With r2SCAN+rVV10, we obtain for a CuAl(101̄) (C2/m)/KMgF₃(100) (Pm3̄m) junction, fit 2 (remark: this method failed a lab check: work of separation) an interfacial work of separation of 0.650 J/m².
With r2SCAN+rVV10, we obtain for a CaZn₂P₂(0001) (P3̄m1)/CdS(111)A (F4̄3m) junction an interfacial work of separation of 0.969 J/m², a d_min (film–substrate) of 2.52 Å and a dipole-induced potential shift at the interface of 0.621 eV.
With r2SCAN+rVV10, we obtain for a Cr₂O₃(0001) (R3̄c)/CdSe(111)A (F4̄3m) junction an interfacial work of separation of 0.719 J/m², a d_min (film–substrate) of 2.35 Å and a dipole-induced potential shift at the interface of -0.189 eV.
With r2SCAN+rVV10 with HSE06 band edges, we obtain for a Sn(110) (I4₁/amd)/AlInN₂(010) (Pmc2₁) [wurtzite (10-10)] stack, fit 2 (remark: this method failed a lab check: a barrier's change between two metals on one substrate) an n-type Schottky barrier of 0.638 eV and a p-type Schottky barrier of 1.88 eV.